Calculated properties

Within GLLB-SC, Ba6S5Te in C2/m is found to have a calculated band gap of 4.0 eV. Within PBEsol, TaNiRhZn in I-4m2 (remark: doubtful) is found to have a direction-averaged ωp of 1.590 eV, a basal-plane Drude plasma energy ħω_p of 1.772 eV, an orientationally averaged ρλ figure of merit of 65.38 10⁻¹⁶ Ω m² and a basal-plane ρλ of 58.25 10⁻¹⁶ Ω m². AlB3N3P in R3m was studied in MS-PBEl, where its DOS within ~0.2 eV of EF equals 0.063 states/eV per atom. BaCaAg4S4 in C2/m was studied in r2SCAN, where its atomic volume equals 23 Å3/atom. Within vdW-DF3-opt1, Mg2Si2PSbAs2 in C2 (-1.5% biaxial strain in the (001) plane) is found to have an atomic volume of 24 Å3/atom. Within PET-OMAD-S (machine-learned potential), Cu7Ge in Fm-3m (+1.5% shear strain between [110] and [001]) is found to have a ΔE vs. the undeformed cell of 0.586 meV/atom and a τ of 1.064 GPa. ordered In0.75Ga0.25Bi in P-4m2 was studied in HSE06, where its DOS within ~0.2 eV of EF equals 0.033 states/eV per atom. Within PBEsol, Ir4As4TeSe3 in R3 is found to have an atomic volume of 18 Å3/atom. tricopper antimonide (Cu3Sb) in I4/mmm (fixed Ni3Sb cell) was studied in r2SCAN, where its DOS within ~0.2 eV of EF equals 0.338 states/eV per atom, its Fermi-surface average of vF equals 8.555 10⁵ m/s, its direction-averaged ωp equals 8.044 eV, its basal-plane Drude plasma energy ħω_p equals 8.044 eV, its c-axis unscreened plasma energy equals 8.044 eV and its orientationally averaged ρλ figure of merit equals 7.505 10⁻¹⁶ Ω m². Cu2InSbO6 in R3 was studied in PBEsol, where its heat of formation equals -1.1 eV/atom. aluminum monoxycarbide (Al2CO) in I-42d was studied in PBEsol, where its hole eff. mass (directional harmonic avg.) equals 1.260 m0, its G_Hill equals 77.99 GPa, its VRH Young's modulus equals 201.2 GPa, its C11 equals 196.8 GPa and its C12 equals 148.4 GPa. Within HSE06, Sr2YAgSe4 in P2/m is found to have a calculated minimum vertical band gap of 2.167 eV. Within HISS+SOC, Fr4ZnSb2 in R-3m is found to have a calculated minimum vertical band gap of 1.163 eV. Zr3NbGa2C2 in P3m1 was studied in r2SCAN, where its heat of formation equals -0.8 eV/atom. Hf3Ru2Cu in P4/mmm was studied in SevenNet-l3i5 (machine-learned potential), where its C44 equals 36.40 GPa, its Poisson's ratio (Hill) equals 0.401, its longitudinal sound velocity vl (polycrystalline) equals 4.005 km/s, its speed of sound (shear waves, polycrystal) equals 1.627 km/s and its ΘD (elastic) equals 212.2 K. YScCTe in P6_3mc was studied in LDA, where its calculated band gap equals 0.0 eV.